DFT (r2SCAN) predicts that V$_6$C$_5$ (space group P3$_1$12, #151) has a formation energy of -0.66 eV/atom.
r²SCAN+rVV10 predicts that orthorhombic SiAs2 (space group Pbam) has a shear modulus of elasticity of 18 GPa and an elastic modulus (E) of 43 GPa.
r²SCAN+rVV10 predicts that Al$_2$CS (space group R-3m, #166) has a mass density of 2.63 g cm⁻³, a decomposition energy (negative if stable) of 7 meV atom⁻¹ and an energy of cohesion of 5.29 eV/atom.
a fit to the RPA's screening (on r²SCAN's bands) predicts that P2Cl4 (space group P21/c) has a screening parameter of 1.21 Å⁻¹.
DFT (r2SCAN) predicts that HfSbTe (space group Immm, #71) has a formation energy of -0.73 eV/atom.
r²SCAN+U+rVV10 predicts that Bi$_{17}$W$_3$O$_{34}$ (space group P1, #1) (remark: the magnetic order is undecided) has a maximum local magnetic moment of 0.34 Bohr magnetons, a saturation magnetization of 0.01 T and an energy by which FM order is favored over the best competing order of 0.0 meV per magnetic atom.
r²SCAN+U predicts that Cs$_2$Cu$_3$NiF$_{10}$ (space group P-1, #2) has an incompressibility of 46 GPa.
r²SCAN+U predicts that BaTi$_2$O$_5$ (BT2) (space group Pnma, #62) has an incompressibility of 111 GPa.
r²SCAN+rVV10 gives AgMg$_2$AlSe$_4$ (space group Pmn2$_1$, #31) an average volume per atom of 25.2 A^3/atom.
DFT (r2SCAN) predicts that a Mo$_3$Si$_4$(105) slab (space group I4/mmm, #139) (remark: perhaps lowered by a distortion) has an E$_{surf}$ of 1.69 J m-2.
DFT (r2SCAN) gives a CaPtGe(201) slab (space group P2$_1$3, #198) an E$_{surf}$ of 1.01 J m-2.
DFT (r2SCAN) gives C$_6$H$_4$BO$_2$Br (space group C2/c, #15) a net magnetic moment μ of 0.00 μ_B/atom.